{"formula": "SnFeMn2", "sg": "Ama2, #40", "case": "(100) surface plane, 4.2 Å thick film", "xc": "LDA", "DOS near EF (about ±0.2 eV) [states/eV per atom]": 1.299, "spin polarization P close to the Fermi level [%]": -16.89, "max. atomic spin moment ms [μB]": 3.062}
{"formula": "WHfO4", "sg": "Cmmm, #65", "case": "(010) surface plane, 10.5 Å thick film", "xc": "r2SCAN", "DOS near EF (about ±0.2 eV) [states/eV per atom]": 0.622}
{"formula": "PbCdMg10", "sg": "P-62m, #189", "case": "(10-10) surface plane, 9.5 Å thick film", "xc": "LDA", "remark": "doubtful", "DOS near EF (about ±0.2 eV) [states/eV per atom]": 0.328}
{"formula": "ZrVP", "sg": "Pnma", "case": "(001) surface, 3.9 Å film", "xc": "r2SCAN", "DOS near EF (about ±0.2 eV) [states/eV per atom]": 0.928}
{"formula": "rutile RuO2", "xc": "WC", "DOS near EF (about ±0.2 eV) [states/eV per atom]": 0.558}
{"formula": "Ta2PdS3Se3", "sg": "Cm, #8", "case": "nanosheet, 1L", "xc": "PBE+D3(BJ)", "DOS near EF (about ±0.2 eV) [states/eV per atom]": 0.142}
{"formula": "NiSi", "sg": "Pmmn", "case": "(001) surface, 18.7 Å film", "xc": "r2SCAN", "DOS near EF (about ±0.2 eV) [states/eV per atom]": 0.332}
{"formula": "rock-salt InP", "case": "(110) surface plane, 3.9 Å thick film", "xc": "PBE", "DOS near EF (about ±0.2 eV) [states/eV per atom]": 0.278}